Calculated properties

Hg2CdTe3 [Cc] by r2SCAN+rVV10 -> hydrostatic bulk modulus 42.9 GPa
SrAg2O2 [I41/amd] by r²SCAN -> volume 16.7 Å³/atom